DFT results

Within r2SCANh, cubic W₂Cs₆O₉ [Fm3̄m, no. 225] is found to have a computed smallest direct band-gap energy Eg,dir of 2.83 eV, a volumetric mass density of 4.77 g/cm³ and an E_compound − E_competing phases of 49 meV atom⁻¹.